According to RPBE, the (010) surface of HgCd₂S₃ (Cc) (remark: relaxed again to a volume 9% larger than its try's) has a DFT-RPBE adsorption energy E_ads of H of 0.67 eV.